Crystal  Space group  lab value  Method  Result
Zn₂Li  Cmcm, orthorhombic  -  r2SCAN meta-GGA  hyperbolic bandwidth 0.00 eV; chroma C* 5; color coordinate L* 83; a* 1; CIE 1976 colour parameter b* 5; minimum plasma energy over polarizations 6.50 eV
NiAs-type BeTe  P63/mmc  -  r2SCAN meta-GGA  enthalpy of formation 0.1 eV atom⁻¹
ZnGa2SiN4  I-42m  -  HSE06 hybrid DFT  average volume per atom 11 Å³ per atom
YTlSe₂  R3m, rhombohedral  -  r²SCAN with spin-orbit coupling  electronic band gap Eg at the r²SCAN+SOC level 1.26 eV
ZnCsCl₃  R3m, rhombohedral  -  r2SCAN meta-GGA  enthalpy of formation -1.7 eV atom⁻¹
wurtzite BeO  -  -  r2SCAN meta-GGA  hydrostatic piezoelectric coefficient dh 0.1 pC/N; minimum principal converse piezoelectric coefficient d with the field along the polar axis -0.4 pC/N; maximum shear piezoelectric coefficient 0.8 pC/N; highest piezoelectric coupling k² for thickness-shear vibration 0.2 %
LuMgNiAl3  Cmcm  -  phonons alone in r²SCAN, at 300 K  r2SCAN electron mean free path at 300 K 12.8 nm
SrAg2Tl  Cmcm  -  r2SCAN meta-GGA  magnetic moment per atom 0.0 μB per atom
trirutile Cr₂TeO₆  -  -  r²SCAN+U  conduction-band density of states effective mass 1.70 m₀; smallest vertical gap to the next band up among states near the conduction band edge 0.00 eV; smallest principal value of the conduction-band effective mass tensor 0.85 m₀; maximum directional electron effective mass 6.81 m₀; energy separation to the next conduction band at the CBM 0.25 eV; valence-band DOS effective mass 5.58 m₀
AuZnKCl₄  C2, monoclinic  -  r²SCAN+rVV10  average volume per atom 27 Å³ per atom
KIO₃  R-3, rhombohedral  KIO3 (P1): optical gap = 4.02 eV (single crystal, 298 K, optical absorption edge)  HSE06 hybrid DFT  calculated VBM–CBM gap 5.6 eV
Pb₂AgSbTe₄  Cmmm, orthorhombic  -  r²SCAN+rVV10  enthalpy of formation -0.2 eV atom⁻¹